Computed values

Task: estimate the r2SCAN result for the (20-1) face of monoclinic Sc5AsTe5 in #12.
Answer: E_surf 0.47 J/m^2

Task: estimate the r2SCAN result for the (013) surface of Hf8Ni4N in Imma (no spin).
Answer: E_surf 2.22 J/m^2

Q: What does r2SCAN give for the (21-31) face of hexagonal Ca2Co12P7 in #174?
A: The E_surf is 1.75 J/m^2.

Q: What does r2SCAN+rVV10 give for the (0001) face of rhombohedral BiSb2Se4 in #166?
A: The E_surf is 0.16 J/m^2.